## L12 Al₃Lu (Pm3̄m)
PET-OMAD-S (machine-learned potential) results
Hill-averaged shear modulus GH: 54.80 GPa
Young's modulus (Voigt–Reuss–Hill average): 128.4 GPa
elastic stiffness constant C11: 128.1 GPa
elastic stiffness constant C12: 33.73 GPa
elastic stiffness constant C44: 60.56 GPa
Poisson's ratio (Voigt–Reuss–Hill average): 0.172